DFT results

Task: estimate the DFT-LDA result for Sc2NbVO7 (Cm) (remark: doubtful: it includes the strain energy of another functional's geometry).
Answer: energy of mixing from Sc2V2O7 and Sc2Nb2O7 in the C2/m structure 1.358 meV/atom